crystal, theory, remark, result
gas-phase ligand exchange Mo(N(CH3)2)4 + AlH3 → MoH(N(CH3)2)3 + AlH2(N(CH3)2), PW6B95-D3(BJ)//ωB97X-D3(BJ), not checked against measurements, enthalpy change at 298 K from the separated reactants to the singlet activated complex of step 1 of 2 -20.6 kJ/mol
gas-phase protolysis Pt(MeCp)(CH3)3 + HBr → Pt(MeCp)(CH3)2Br + CH4, r2SCAN-D4//ωB97X-D3(BJ), the same calculation in ωB97M-V missed its lab check on activation energies, enthalpy change at 298 K from the separated reactants to the singlet activated complex of step 2 of 2 74.5 kJ/mol
gas-phase ligand-exchange reaction HfF4 + SnCl4 → HfClF3 + SnCl3F, PBE0-D3(BJ)//ωB97X-D3(BJ), not checked against measurements, enthalpy change at 298 K from the separated reactants to the singlet activated complex of step 1 of 2 -5.3 kJ/mol
gas-phase ligand-exchange reaction MoO2I2 + BCl3 → MoO2ClI + BCl2I, PBE0-D3(BJ)//ωB97X-D3(BJ), not checked against measurements; a lower saddle may exist, enthalpy change at 298 K from the separated reactants to the singlet activated complex of step 1 of 2 33.4 kJ/mol